DFT results

When a vacancy of C next to a vacancy of Si in 4H-SiC (P63mc) (4H polytype, charge -3, spin 1/2, on the hexagonal site of C and the quasi-cubic site of Si, about Cs symmetry, nucleus: C with 4 Si at 1.88 to 1.90 Å, 1.9 Å from the atom with the most spin, mean of 2 alike) is calculated with PBEsol on HSE06 geometries, the ¹³C Fermi contact term a is 10.1 MHz, the ¹³C anisotropic hyperfine parameter b (A∥ = a + 2b) is 2.98 MHz and the site spin magnetisation (Voronoi-cell integration) is 0.035 electrons.
When Cu$_\text{C}$ in carbon (Fd$\bar{3}$m) (charge -1, spin 1, about C2v symmetry, nucleus: C with 3 C at 1.47 to 1.50 Å and 1 Cu at 1.77 Å, 1.77 Å from the atom with the most spin, mean of 2 alike) is calculated with PBEsol on HSE06 geometries, the ¹³C Fermi contact term a is 3.24 MHz, the ¹³C anisotropic hyperfine parameter b (A∥ = a + 2b) is 7.57 MHz and the site spin magnetisation (Voronoi-cell integration) is 0.125 electrons.